crystal & space group & functional & lattice constant a [Å] & lattice constant c [Å] \\
\hline
Ba2In4GeSn3 & P-4m2 & r2SCAN & 5.287 & 10.94 \\